amorphous InGaZnO₄ (a-InGaZnO₄), O atom (bonded to 2 In and 1 Ga; 2.80 Å from the defect) at an O vacancy (charge 0; the missing O was bonded to 2 In and 1 Ga; nearest metals In at 1.9 Å, In at 1.9 Å, Ga at 3.0 Å, In at 3.1 Å and Ga at 3.5 Å) by r2SCAN (remark: such values missed their lab check; a learned potential made the glass) → quadrupole coupling C_Q of ¹⁷O 4.77 MHz, field-gradient asymmetry η 0.45